Task: estimate the RPBE//r2SCAN+rVV10 result for the etch step (*N)2(*NH)SiF + HCl(g) → (*N)(*NH)SiClF + *NH (HCl breaking the Si-N back bond (to *N)) on β-Si$_3$N$_4$(0001) with 6.0 × 10¹⁴ OH/cm² and 6.0 × 10¹⁴ NH/cm² (computational cell spanning 1.50 nm² in the surface plane) (remark: r2SCAN+rVV10 missed its lab check on barriers; the surface is metastable, as it has a lower form).
Answer: activation energy from the adsorbed state 1.93 eV, saddle-point energy relative to the separated-reactant asymptote 1.96 eV, ΔE‡_rev (from an intermediate) 0.23 eV and largest energy rise from any state to a later one on the reaction profile (overall barrier) 1.96 eV

Task: estimate the rev-vdW-DF2//r2SCAN+rVV10 result for the reaction O-H* + GaMe3 → O-GaMe2* + CH4 (GaMe3 = trimethylgallium) on amorphous SiO2 with 4.1 OH per nm² (1.45 nm² cell) (remark: r2SCAN+rVV10 missed its lab check on barriers; one patch of a glass that a learned potential made; the slab has a lower form).
Answer: activation barrier from the adsorbed state 0.25 eV and ΔE‡ relative to the separated reactants -0.33 eV